α-cristobalite SiO2(101) with 4.9 single silanols per nm², reaction B-O-H* + InMe3 → B-O-InMe2* + CH4 (next cycle's ligand exchange; following O-H* + BCl3 → O-BCl2* + HCl and then O-BCl2* + H2O → O-BCl(OH)* + HCl and then O-BCl(OH)* + H2O → O-B(OH)2* + HCl; the grafted B is bonded to one O of the surface), 1.63 nm² cell; RPBE//r2SCAN+rVV10 (remark: r2SCAN+rVV10 missed its lab check on barriers; other bonds change too); E(TS) − E(adsorbed products) 1.60 eV